Simulation summary

r²SCAN+D3(BJ) predicts that orthorhombic BAsH<sub>5</sub>Br (Cmc2<sub>1</sub>) (remark: doubtful) has a hole effective mass (harmonic mean over directions) of 3.172 m₀. r2SCAN gives AcInOSe2 (P4/nmm) (on the lattice of AcInOS2) a hole effective mass (harmonic mean over directions) of 0.510 m₀. LDA gives triclinic magnesium bismuth oxide MgBi<sub>4</sub>O<sub>8</sub> (P-1) a hole effective mass (harmonic mean over directions) of 1.205 m₀. PBEsol gives rhombohedral potassium scandium niobium oxide KSc<sub>2</sub>NbO<sub>6</sub> (R3) (remark: doubtful) a hole effective mass (harmonic mean over directions) of 1.897 m₀. r2SCAN predicts that tetragonal sodium copper vanadium sulfide NaCu<sub>2</sub>VS<sub>4</sub> (P-42m) (+2.4% uniaxial strain along [110]) (remark: doubtful) has a hole effective mass (harmonic mean over directions) of 0.844 m₀. WC predicts that AuGaOS (P21/c) has a hole effective mass (harmonic mean over directions) of 2.231 m₀. PBEsol predicts that orthorhombic strontium zirconium lead oxide Sr<sub>2</sub>ZrPbO<sub>6</sub> (Pmma) has a hole effective mass (harmonic mean over directions) of 2.501 m₀, a highest zone-center phonon frequency of the computed cell of 720.4 cm⁻¹ and an energy per atom referenced to the C2/m atomic arrangement of 2.417 meV per atom. PBEsol gives rhombohedral PNi<sub>2</sub>GaO<sub>6</sub> (R3) a hole effective mass (harmonic mean over directions) of 3.029 m₀, a modulus of rigidity (Hill average) of 80.11 GPa, a Young's modulus (Voigt–Reuss–Hill average) of 213.0 GPa, a second-order elastic constant C<sub>11</sub> of 366.0 GPa and a second-order elastic constant C<sub>12</sub> of 172.7 GPa. PBEsol+D3(BJ) predicts that tetragonal GeS<sub>2</sub> (P4<sub>2</sub>/nmc) (at 3 GPa) (remark: doubtful) has a hole effective mass (harmonic mean over directions) of 1.044 m₀. r2SCAN gives monoclinic Ca<sub>8</sub>Te<sub>3</sub>SeF<sub>8</sub> (C2/m) (remark: doubtful) a hole effective mass (harmonic mean over directions) of 0.527 m₀. r2SCAN gives monoclinic In<sub>3</sub>Al<sub>2</sub>PSb<sub>4</sub> (C2) (+1.5% biaxial strain in the (001) plane) a hole effective mass (harmonic mean over directions) of 0.112 m₀, an elastic strain energy of 3.951 meV per atom and an average in-plane normal stress (+ tensile, − compressive) of 1.367 GPa. r2SCAN predicts that rhombohedral BaGa<sub>2</sub>B<sub>2</sub>S<sub>7</sub> (R32) (remark: doubtful) has a hole effective mass (harmonic mean over directions) of 5.311 m₀. mTASK predicts that rhombohedral silver tin chloride Ag<sub>2</sub>SnCl<sub>6</sub> (R-3) (-3% biaxial strain in the (0001) plane) (remark: doubtful) has a hole effective mass (harmonic mean over directions) of 2.398 m₀. r2SCAN gives monoclinic silver phosphide Ag<sub>3</sub>P<sub>11</sub> (Cm) (-3% biaxial strain in the (001) plane) a hole effective mass (harmonic mean over directions) of 0.344 m₀, an elastic strain energy of 15.29 meV per atom and an average in-plane normal stress (+ tensile, − compressive) of -4.072 GPa. LDA gives monoclinic Pb<sub>2</sub>CdS<sub>2</sub>Se (C2) (remark: doubtful: the gap is so narrow that the bands may be inverted) a hole effective mass (harmonic mean over directions) of 0.234 m₀. PBEsol predicts that monoclinic lead magnesium zinc sulfide Pb<sub>2</sub>MgZnS<sub>4</sub> (Pm) (remark: doubtful) has a hole effective mass (harmonic mean over directions) of 0.773 m₀. rev-vdW-DF2 predicts that monoclinic SnGeSTe (Pm) (-1.5% uniaxial strain along [010]) (remark: doubtful: the gap is so narrow that the bands may be inverted) has a hole effective mass (harmonic mean over directions) of 0.256 m₀. SCAN gives chalcopyrite MgGeP<sub>2</sub> (+3% biaxial strain in the (001) plane, other dimensions held) a hole effective mass (harmonic mean over directions) of 0.281 m₀, an elastic strain energy of 19.17 meV per atom and an average in-plane normal stress (+ tensile, − compressive) of 4.402 GPa. LDA predicts that tetragonal cadmium titanium nitride CdTiN<sub>2</sub> (I-42d) (on the lattice of ZnTiN2) has a hole effective mass (harmonic mean over directions) of 0.688 m₀. r2SCAN gives tetragonal BaLaS<sub>2</sub>Cl (P4/nmm) (remark: doubtful: the gap is so narrow that the bands may be inverted) a hole effective mass (harmonic mean over directions) of 1.030 m₀. PBEsol predicts that monoclinic lithium lanthanum ruthenium oxide LiLa<sub>2</sub>RuO<sub>6</sub> (P2<sub>1</sub>/c) (+2.4% biaxial strain in the (001) plane) (remark: doubtful: the gap is so narrow that the bands may be inverted) has a hole effective mass (harmonic mean over directions) of 2.221 m₀. PBEsol gives monoclinic Cs<sub>2</sub>Rb<sub>2</sub>Au<sub>2</sub>PAs (Pm) (on the lattice of Cs2Rb2Ag2PAs) a hole effective mass (harmonic mean over directions) of 1.221 m₀. PBEsol predicts that trigonal SrSbAsO<sub>6</sub> (P-31m) (remark: doubtful: two programs disagree under PBEsol) has a hole effective mass (harmonic mean over directions) of 3.990 m₀. r2SCAN gives trigonal Cd<sub>5</sub>ZnSSe<sub>5</sub> (P3m1) (-2% biaxial strain in the (0001) plane) a hole effective mass (harmonic mean over directions) of 0.296 m₀, an elastic strain energy of 6.381 meV per atom and an average in-plane normal stress (+ tensile, − compressive) of -1.744 GPa.